| crystal | symmetry | theory | result |
|---|---|---|---|
| beta-KBH4 | - | the Bethe-Salpeter equation (on r²SCAN's bands) | total oscillator strength of the first bright exciton 2.05 per nm³; height of the lowest singlet exciton above the lowest triplet 440.9 meV; best-polarised oscillator strength of the first bright exciton 3.1 per nm³; binding energy of the lowest singlet exciton by the Bethe-Salpeter equation 1.434 eV; height of the first bright exciton above the lowest singlet 114 meV |
| Y3Sc2Ge3 | Cm | r²SCAN, from the Fermi surface | mean plasma frequency 1.50 eV |
| K4HgSb2 (potassium mercury antimonide) | R-3m | hybrid DFT (HSE06) | calculated band gap 1.52 eV |
| KBaP | Pnma | r²SCAN+rVV10 | formation energy -0.89 eV per atom |